Calculated properties

crystal  symmetry  case  theory  result
ordered Sc$_{1.5}$Al$_{0.5}$N(10$\bar{1}$1) slab  P6$_{3}$/mmc  -  GGA-PBEsol  surface energy 1.60 J/m2
Ni$_{8}$U(301) slab  I4/mmm  spin-paired calculation  r²SCAN  E$_{vac}$ − E$_{F}$ 4.39 eV